First-principles data

| Crystal | Case | Functional | Remark | Lowest-energy charge state over the entire In0.5Ga0.5As bandgap [e] |
|---|---|---|---|---|
| Ga dangling bond back-bonded to three As atoms near the Al2O3/In0.5Ga0.5As(110) interface | interface 1 (upper (110) face of In0.5Ga0.5As under Al2O3), 1.1 Å into In0.5Ga0.5As | HISS | one site in one model; shallow levels aren't counted | 1 |